Calculated properties

formula, case, functional, remark, lowest optical phonon wavenumber at Γ [cm-1]
solid Tl(C12H28NP2S2) (C12H28NP2S2 has SMILES CC(C)P(=S)(N=P([S-])(C(C)C)C(C)C)C(C)C), P-1 molecular crystal with 2 formula units in the primitive unit cell, rev-vdW-DF2, the crystal's vibrations may need more k-points, 25